DFT results

With LDA, we obtain for a freestanding sheet of FeYF6 (space group C2/m, monoclinic) (1L) an IP of 8.53 eV.

Calculations on the (010) surface of MgLa2PtO6 (space group P21/c) (5.6 Å film) with HSE06 yield an IP of 6.10 eV.

Calculations on the ordered Mg0.2Zn0.8S0.6Te0.4(11-20) surface (space group R3m, rhombohedral) (d_slab = 8.0 Å) with r2SCAN yield an IP of 5.87 eV.

Calculations on a (10-11)-oriented surface of potassium trifluorostannate(II) (space group R-3, rhombohedral) (d_slab = 21.4 Å) with PBEsol yield an IP of 4.99 eV.